First-principles data

| formula | symmetry | system | functional | remark | computed smallest direct gap [eV] |
|---|---|---|---|---|---|
| Ga6AsN5 | P31m | +1.6% biaxial strain in the (0001) plane | HSE06@PBE | - | 1.662 |
| InS (indium(II) sulfide) | - | 2D sheet | PBEsol+D3 | - | 2.144 |
| LuGaO3 | P3m1 | - | GW (G₀W₀@PBE) | doubtful | 0.250 |
| Ta2ScLaO8 | P2 | constrained to the LaYTa2O8 lattice | PBE0 | - | 6.283 |